formation of the RuF2(NH2)⁺/F⁻ ion pair in electron collisions with free RuF3(NH2) molecules; r²SCAN-D4//ωB97X-D3(BJ) (remark: not checked against measurements; a ground state's spin is unsure); 0 K thermochemical threshold energy: 9.24 eV